| Compound | System | Method | Remark | Result |
|---|---|---|---|---|
| a-HfO2 between two TiN(001) contacts | Hf atom (bonded to 4 O at 1.91 to 2.59 Å and 1 N at 2.03 Å; 1.9 Å from the defect's centre; 3.4 Å into the amorphous HfO2 from the electrode's outer plane) at an O vacancy (2.2 Å into the amorphous HfO2 from the electrode's outer plane) in a stack | PBEsol ΔSCF on r²SCAN geometries | atoms' shifts narrowly missed their lab check; one small model of the interface; the stack has a lower, rebuilt form; includes a wider rearrangement of the stack; atoms move off their sites; a final state screened by an electron from the metal, up to 1 eV under the poorly screened one; the oxide's binding energies are probably too high | EB^F(Hf 4f, solid) − EB^V(Hf 4f, HfF4 gas) -8.52 eV |
| HfO2(-111) (monoclinic, fluorinated surface, 18.3 F/nm²) | reaction Hf* + 4 F* + 3 H2(g) → Hf vacancy + HfH3F(g) + 3 HF(g) at a top Hf atom (originally bonded to 6 F; already out on the surface, 6.3 Å from its lattice site), rebuilt surface geometry, in-plane cell area 1.31 nm² | r²SCAN+rVV10 | this method missed its lab check on which materials etch; the surface has many rebuilt forms, and lower ones may exist; the surface is metastable, as it has a lower form | overall reaction energy, normalised to the number of atoms removed 9.59 eV |
| amorphous In-Ga-Zn oxide (In:Ga:Zn = 4:1:1) | O atom (bonded to 4 In; 3.87 Å from the defect) at interstitial H (charge -1; as a hydroxyl; nearest metals In at 2.6 Å, In at 2.7 Å, In at 2.7 Å, In at 2.7 Å and In at 2.7 Å) | r2SCAN | not checked against measurements; a learned potential made the glass; the structure isn't a minimum in HSE06; it may ionize in a larger cell; metals trap two of the electrons, and in HSE06 such forms are almost never as stable as charge +1; without the cell's charged background, about 0.2 eV higher per unit of positive charge; with the core hole its sign may differ | initial-state O 1s binding energy relative to the average for oxygen in the defect-free film 0.17 eV; initial-state contribution to the O 1s binding energy shift, referenced to the same atom with no defect present 0.22 eV |
| polar orthorhombic (Pca21) Hf0.5Zr0.5O2 with Tm on 6.25% of the cation sites and compensating vacancies on 1.56% of the O sites | stress-free, one quasi-random Hf15Zr15Tm2O63 cell, uniform polarization reversal with oxygen crossing the cation planes, through Pbcm | HSE06 on r²SCAN+rVV10 geometries | 4f levels left out | calculated E_gap (at the transition state) 4.80 eV |